Computed values

Compound, Space group, Case, Method, N adsorption energy (BEEF-vdW) [eV]
Ni4HfAs2, "P4_2/mnm, No. 136", (211)-oriented surface, "BEEF-vdW, on RPBE's structures", -0.11